Simulation summary

Ti5MnPt6 in Immm, (001) surface, 17.6 Å film
functional: DFT-PBEsol
theoretical VBM–CBM gap: 0.00 eV

tetragonal BiNb<sub>2</sub>O<sub>8</sub>Y in I-4
functional: hybrid DFT (HSE06)
theoretical VBM–CBM gap: 4.31 eV

orthorhombic MgPd<sub>4</sub>Pt in Cmmm
functional: HISS
theoretical VBM–CBM gap: 0.00 eV

orthorhombic AgRu<sub>5</sub>Y<sub>6</sub> in Immm
functional: DFT (r2SCAN)
theoretical VBM–CBM gap: 0.00 eV

YbHg2, (11-20) film, about 10 Å thick
functional: hybrid DFT (HSE06)
theoretical VBM–CBM gap: 0.00 eV

monoclinic Bi<sub>4</sub>Ti in C2/c
functional: hybrid DFT (HSE06)
theoretical VBM–CBM gap: 0.00 eV

orthorhombic F<sub>18</sub>GeSn<sub>2</sub>Sr<sub>3</sub> in Immm
functional: HSE03
theoretical VBM–CBM gap: 7.67 eV

AuSnSb in P213
functional: hybrid DFT (HSE06)
theoretical VBM–CBM gap: 0.00 eV

tetragonal GeIn<sub>2</sub>STe<sub>2</sub> in I4mm
functional: HSEsol
theoretical VBM–CBM gap: 0.00 eV

tetragonal CoFe<sub>3</sub>MnNi(110) in P4mm, film thickness 6.9 Å
functional: HSEsol
theoretical VBM–CBM gap: 0.00 eV

Si4C3Sn in Cm
functional: SCAN
theoretical VBM–CBM gap: 0.00 eV

tetragonal PPd<sub>4</sub>(001) in I4<sub>1</sub>/a, film thickness 8.3 Å
functional: DFT (r2SCAN)
theoretical VBM–CBM gap: 0.00 eV